Computed values

formula; space group; case; method; density of states within about 0.2 eV of the Fermi energy [states/eV per atom]
PtGe₂; Pnnm, #58; on the lattice of PtSi2; MS-B86bl; 0.301